{"formula": "TcBr3", "sg": "Pmmn", "xc": "r2SCAN+rVV10", "ΔE_f [eV/atom]": -0.50}